Calculated properties

Compound, Space group, Theory, Bulk modulus B [GPa]
Hf2TiBi, "Cmcm, No. 63", PET-MAD-S 1.6 (machine-learned potential), 83
TiMn2In, "P4/mmm, No. 123", MACE-MPA-0 (machine-learned potential), 97